Simulation summary

formula; space group; case; theory; theoretical energy band gap [eV]
tetragonal BaMgAu(101); P4/nmm; 4.0 Å film; DFT-r2SCAN; 0.00